Calculated properties

At the optB88-vdW level, HfN₆Ti₃Zr₂ (space group No. 1) shows a density of electronic states g(E) within roughly 0.4 eV on either side of the Fermi level of 0.401 states/eV per atom.